Computed values

formula & space group & case & method & remark & result \\
\hline
4H-silicon carbide & P63mc & B_Si-F_C complex, in its lowest form at each charge & HSE06 & not checked against measurements & relaxation volume (charge state +2, electron reservoir at the VBM) -2.4 Å^3; relaxation volume for q = +2, E_F at the CBM -1.7 Å^3; biaxial strain coefficient of the formation energy ((001) plane, tensile strain positive) in charge state +2, Fermi energy at the valence-band maximum -23 meV/%; lowest slope of formation energy vs. tensile strain among defect orientations, uniaxial stress along [100], charge +2, Fermi level at the valence band maximum -45 meV/%; upper limit over orientations of the formation energy vs. tensile strain slope, uniaxial stress along [100], charge +2, Fermi energy at the valence band edge 63 meV/% \\
diamond cubic Si & Fd-3m & In on Si's site, in its lowest form at each charge & HSE06 & - & relaxation volume (charge state -1, electron reservoir at the VBM) 11.6 Å^3; relaxation volume for q = -1, E_F at the CBM 14.5 Å^3; biaxial strain coefficient of the formation energy ((001) plane, tensile strain positive) in charge state -1, Fermi energy at the valence-band maximum -89 meV/%; formation energy change per unit tensile strain under [110] uniaxial stress, q = -1, E_F at the valence band maximum -42 meV/% \\
HfO2 (hafnium dioxide) & Pca21 & F_O-N_O complex, in its lowest form at each charge & HSE06 & not checked against measurements & defect relaxation volume for q = 0 2.3 Å^3; formation energy sensitivity to equibiaxial tensile strain in the (001) plane for the defect with charge 0, ∂E_form/∂ε -25 meV/%; strain derivative of the defect formation energy under uniaxial tension along [100], charge state 0 1 meV/% \\